Calculated properties

Q: What does harmonic transition-state theory on optB88-vdW//rev-vdW-DF2 give for N₂H₄* → 2 NH₂* on Br-precovered Mo(110) (3.6 Br/nm²) (1.12 nm² cell) (remark: the same calculation in rev-vdW-DF2 missed its lab check on clean surfaces' barriers)?
A: The base-10 logarithm of the forward reaction rate constant in s⁻¹ at 200 °C is 11.2, the base-10 logarithm of the forward reaction rate constant in s⁻¹ at 300 °C is 11.6, the base-10 logarithm of the forward reaction rate constant in s⁻¹ at 400 °C is 11.9 and the log10 of the site-normalized backward rate constant in s⁻¹ at unit coverages, 300 °C is -12.2.

Task: estimate the harmonic transition-state theory on optB88-vdW//rev-vdW-DF2 result for the reaction CCHCHC* → 2 CHC* on Ni(111) (remark: the same calculation in rev-vdW-DF2 missed its lab check on barriers).
Answer: base-10 logarithm of the forward reaction rate constant in s⁻¹ at 200 °C -1.1, base-10 logarithm of the forward reaction rate constant in s⁻¹ at 300 °C 1.4, base-10 logarithm of the forward reaction rate constant in s⁻¹ at 400 °C 3.3 and log10 of the site-normalized backward rate constant in s⁻¹ at unit coverages, 300 °C 3.1